DFT results

HCOOH* → COOH* + H* on Mo(110) precovered with 10.7 O/nm², lateral cell area: 1.12 nm²
functional: harmonic transition-state theory on rev-vdW-DF2
remark: this method missed its lab check on clean surfaces' barriers; the layer has a lower arrangement that the search missed; the barrier may be far too high, as the path may not begin at the reactant's lowest pose; counts from the reactant's rearranged layer; the top may be too high, as its layer is in a higher form than the reactant's; any barrier to entering the layer is left out
log10(sr) at 300 °C, with sr the reactive sticking coefficient without blocking by the layer: -0.8

RuSi in Pm-3m, cubic, vacant ruthenium site
functional: LAK + defect scattering theory
remark: not checked against measurements; may not be converged with the cell's size
residual resistivity per atomic percent in the dilute limit: 3.99 μΩ cm per at.%

MoP in P-6m2, hexagonal, freestanding (10-10) thin film (t = 1.12 nm), [0001] transport at 300 K, asymmetrically terminated film of 8 atomic planes, P-terminated top side decorated with ordered N adatoms at an areal density of 9.7 nm⁻²
functional: PBEsol on rescaled r2SCAN geometries
remark: not checked against measurements
ballistic-limit G/W: 8.73 G₀/nm
ballistic conductance per unit cross-sectional area: 0.607 ×10¹⁵ S/m²
ballistic conductance per unit area relative to bulk: 0.801
ratio of electrical conductivity to that of the bulk for a common constant relaxation time: 0.738
fraction of the adsorbate-free film's ballistic conductance along the same lattice direction: 0.990

α-cristobalite SiO2(101) with 4.9 single silanols per nm², C atom (in C6H15HfN2; bonded to H, N, C and Hf) of the adsorbed product of the step O-Hf(NEtMe)3* → O-Hf(NEtMe)(NMeCHMe)* + HNEtMe (earlier: Hf(NEtMe)4 binds at O-H and loses NEtMe as HNEtMe), coverage 0.61 per nm²
functional: r2SCAN ΔSCF on r2SCAN+rVV10 geometries
remark: not checked against measurements; the product may have lower forms
C 1s core-level shift with respect to C bound to 2 H, N and C in gaseous TEMAH: -1.99 eV
initial-state part of the C 1s shift (relative to C bonded to 2 H, N and C in gaseous Hf(NEtMe)4): -0.84 eV
final-state (screening) part of the C 1s shift (relative to C bonded to 2 H, N and C in gaseous Hf(NEtMe)4): -1.15 eV

Mo3Al8 in C2/m
functional: rev-vdW-DF2
remark: not checked against measurements
harmonic formation free energy at 200 °C: -0.287 eV/atom
harmonic formation free energy at 300 °C: -0.281 eV/atom
harmonic formation free energy at 400 °C: -0.275 eV/atom

amorphous-phase HfOF2, reaction HfBr* + F* + SiBr4(g) → HfBr2* + SiFBr3(g) at a top Hf atom (originally bonded to 6 F), A = 1.39 nm² per surface cell
functional: ωB97M-V//r2SCAN+rVV10
remark: not checked against measurements; one site of one small amorphous model
ΔE_rxn for the ligand-uptake step: -0.46 eV

the gas-phase dissociative ionization e⁻ + SiMe3(acac) → SiMe2(acac)⁺ + CH3 + 2 e⁻, acac: acetylacetonato
functional: ωB97M-V//ωB97X-D3(BJ)
remark: not checked against measurements
thermochemical reaction threshold ΔE(0 K): 7.27 eV

CH2-bridged OSG (SiCOH) with CH2 at 25% of the bridging sites (modeled as Si32C16O48H32), reaction Si-O + HF → Si-F + H-O of one molecule with one Si-O bond, at one 1.62 Å bond picked for a low product, with the attacked Si bonded to 4 O, and the leaving O to 2 Si at an angle of 162° to the bond, with the molecule beside it, before it reacts
functional: r2SCAN+rVV10
remark: the glass is a bond-switching model
Si–O distance (attacked atom to leaving atom): 1.62 Å
distance between the attacked Si and the F of the molecule: 3.07 Å
distance of the transferred hydrogen atom from the molecule's fluorine atom: 0.95 Å
internuclear distance r from the migrating H to the leaving-group O: 3.54 Å

amorphous InGaZnO_x (In/Ga/Zn molar ratio 2/1/2), In atom (bonded to 6 O at 2.10 to 2.29 Å), pristine, quenched model 4
functional: r2SCAN meta-GGA
remark: such values missed their lab check, which had only other elements; a learned potential made the glass
indium-115 quadrupolar coupling C_Q: -112 MHz
quadrupole asymmetry parameter η: 0.60

the aqueous cleavage of the Si-O bond of Si(NH2)(OH)2-OSiH3 (a cluster model of silicon oxynitride) by H3PO4, 3 further explicit waters, etchant at 1 mol/L, associative path
functional: LC-ωPBE-D3(BJ)/SMD//B3LYP-D4
remark: this method missed its lab check; no saddle was found, so a constrained structure stands in for it
relative Gibbs energy of TS1 (Si-O formation, 25 °C, separated reactants taken as zero): 6.3 kJ/mol

the gas-phase dissociative ionization e⁻ + C2HF5 → CF3⁺ + CHF2 + 2 e⁻, parent molecule: pentafluoroethane
functional: CCSD(T)//ωB97X-D3(BJ)
thermochemical reaction threshold ΔE(0 K): 13.16 eV

gas-phase ion-pair formation e⁻ + c-C4F7 → C4F6⁺ (SMILES FC1(F)[C]C(F)(F)C1(F)F) (rearranged) + F⁻ + e⁻, parent molecule: heptafluorocyclobutyl radical
functional: B2GP-PLYP-D3(BJ)//ωB97X-D3(BJ)
remark: not checked against measurements
thermochemical reaction threshold ΔE(0 K): 8.63 eV